With DFT (r2SCAN), we obtain for Pb₂HfGeO₈ (space group Pmmm) an electron effective mass of 0.18 electron masses.
With DFT (r2SCAN), we obtain for AlGa3PAsSb2 (space group Pm) an electron effective mass of 0.12 electron masses.
With SCAN, we obtain for CsIBr2 (space group P63/mmc) an electron effective mass of 1.23 electron masses.
With SOGGA, we obtain for CdHgZn2S4 (space group P-42m) an electron effective mass of 0.11 electron masses.